r²SCAN gives an In atom (neighbours O at 2.08, 2.12, 2.25 and 2.27 Å; H at 1.75 Å; nearest metal Ga at 3.28 Å; 1.75 Å from the defect) at an O vacancy with one H 2.9 Å away (charge -1; as H on metal; the missing O was bonded to 1 In and 2 Ga; the metals nearest to the vacant site are Ga at 1.4 Å, Ga at 1.6 Å, In at 2.2 Å, Ga at 2.8 Å and Ga at 3.5 Å) in In-Ga-Zn oxide (amorphous, 2:3:1 metal atomic ratio) (remark: such values missed their lab check, which had only other elements; a learned potential made the glass; metals trap two of the electrons, and in HSE06 such forms are almost never as stable as charge +1) a ¹¹⁵In quadrupolar coupling constant C_Q of -364 MHz and an EFG asymmetry parameter η of 0.09.